Computed values

According to LAK on r2SCAN geometries, an O atom (bonded to 3 In; 3.90 Å from the defect) at interstitial H (charge +1; as a hydroxyl; nearest metals Zn at 2.5 Å, Zn at 2.5 Å, In at 2.7 Å, In at 3.0 Å and In at 3.0 Å) in amorphous In-Zn oxide (In:Zn = 1:1) (remark: such values missed their lab check; a learned potential made the glass) has an electric quadrupole coupling constant C_Q of the O-17 nucleus of 3.29 MHz.